DFT results

A sheet of WSSe (space group Pmma) (1 layer) was studied in TASK, where its conduction band minimum below the vacuum level equals 3.56 eV. Within r²SCAN+rVV10, the (001) surface of Cr2TeO6 (space group P42/mnm) (18.3 Å film) is found to have a conduction band minimum below the vacuum level of 6.00 eV. The (001) surface of PtN2 (space group Pa-3) (4.8 Å film) was studied in DFT (r2SCAN) (remark: doubtful: the cell's symmetry or starting geometry may have kept it from a lower structure), where its conduction band minimum below the vacuum level equals 4.84 eV. A (010)-oriented surface of Sn2Si5C (space group Cm) (3.9 Å thin film) was studied in DFT (LDA), where its conduction band minimum below the vacuum level equals 4.41 eV. Within HSE06+D3(BJ), a two-dimensional crystal of Pt4S5Te3 (space group Pm) (2-layer) (remark: doubtful) is found to have a conduction band minimum below the vacuum level of 4.23 eV. Within optB86b-vdW, a two-dimensional crystal of Sb3AsS6 (space group P2_1/m) (2-layer) is found to have a conduction band minimum below the vacuum level of 4.90 eV. Within rev-vdW-DF2, As substituting for P in a sheet of NaAlP2Se6 (25% As) is found to have a conduction band minimum below the vacuum level of 4.33 eV. The (11-20) surface of RbMgCrBr6 (space group P312) (13.3 Å film) was studied in optPBE-vdW, where its conduction band minimum below the vacuum level equals 5.46 eV. Within HISS, a (100)-oriented surface of Si7C (space group I-42m) (10.3 Å thin film) is found to have a conduction band minimum below the vacuum level of 4.47 eV. The (11-20) surface of MgCd2HgTe4 (space group P3m1) (11.5 Å film) was studied in N12-SX, where its conduction band minimum below the vacuum level equals 3.56 eV. Within r²SCAN+rVV10, a two-dimensional crystal of ThNI is found to have a conduction band minimum below the vacuum level of 3.06 eV. A (001)-oriented surface of MgS2 (space group Pa-3) (6.1 Å thin film) was studied in LAK, where its conduction band minimum below the vacuum level equals 2.92 eV. The (11-20) surface of BaOsCoO6 (space group P312) (5.1 Å film) was studied in hybrid DFT (HSE06), where its conduction band minimum below the vacuum level equals 5.10 eV. Within DFT (PBEsol), a (001)-oriented surface of Sc2Te3 (space group Fddd) (12.2 Å thin film) is found to have a conduction band minimum below the vacuum level of 4.41 eV. A two-dimensional crystal of HfZrTiS6 (space group Cm) (1 monolayer) was studied in HSE12s, where its conduction band minimum below the vacuum level equals 5.33 eV. A (11-20)-oriented surface of RbAuTe (space group P6_3/mmc) (9.4 Å thin film) was studied in hybrid DFT (HSE06), where its conduction band minimum below the vacuum level equals 2.18 eV. A (10-10)-oriented surface of RbNiBr3 (space group P6_3/mmc) (6.3 Å thin film) was studied in r²SCAN+rVV10 (remark: not the ground state), where its conduction band minimum below the vacuum level equals 3.64 eV. A (100)-oriented surface of matlockite-type BaFCl (space group P4/nmm) (4.4 Å thin film) was studied in hybrid DFT (HSE06), where its conduction band minimum below the vacuum level equals 1.37 eV. A (100)-oriented surface of In3GaP4 (space group I-42m) (8.7 Å thin film) was studied in hybrid DFT (HSE06), where its conduction band minimum below the vacuum level equals 4.04 eV. A sheet of TiHf2S6 (space group P-31m) (2 layers) was studied in DFT (LDA), where its conduction band minimum below the vacuum level equals 5.77 eV. A (010)-oriented surface of Mg2Cd3STe4 (space group Cm) (4.5 Å thin film) was studied in DFT (r2SCAN), where its conduction band minimum below the vacuum level equals 3.15 eV. Within DFT (r2SCAN), a (11-20)-oriented surface of SrPtO3 (space group R-3) (8.3 Å thin film) is found to have a conduction band minimum below the vacuum level of 3.65 eV. Within r²SCAN+rVV10, the (010) surface of Tl2HgSe2 (space group Pbam) (5.7 Å film) is found to have a conduction band minimum below the vacuum level of 3.65 eV. Within DFT (r2SCAN), the (010) surface of Rb4Au2O (space group C2/m) (8.7 Å film) is found to have a conduction band minimum below the vacuum level of 1.34 eV. Within hybrid DFT (HSE06), the (010) surface of Ga2S2Te (space group Cc) (13.9 Å film) is found to have a conduction band minimum below the vacuum level of 4.27 eV. Within DFT (r2SCAN), a (110)-oriented surface of KTlSe3 (space group Cmc2_1) (6.0 Å thin film) is found to have a conduction band minimum below the vacuum level of 2.75 eV. Within TASK, a (100)-oriented surface of Sb2OS2 (space group Cmc2_1) (5.8 Å thin film) (remark: doubtful: the cells may differ in a second way, such as a distortion that only some of them made, so their differences needn't come from the stated change) is found to have a conduction band minimum below the vacuum level of 3.94 eV. Within DFT (PBEsol), a (001) film of CsAuTe (about 14 Å thick) is found to have a conduction band minimum below the vacuum level of 2.39 eV. The (010) surface of SrAu2SiSe4 (space group I222) (19.3 Å film) was studied in vdW-DF2, where its conduction band minimum below the vacuum level equals 4.53 eV. Within hybrid DFT (HSE06), the (10-10) surface of Cd6S2Se3Te (space group P31m) (12.9 Å film) is found to have a conduction band minimum below the vacuum level of 4.02 eV. Within HISS, a (100)-oriented surface of CsRb2MgBr5 (space group Immm) (10.5 Å thin film) is found to have a conduction band minimum below the vacuum level of 1.48 eV. A sheet of ZrSeHI (space group R3m) (1 layer) was studied in DFT (LDA) (remark: doubtful), where its conduction band minimum below the vacuum level equals 2.74 eV.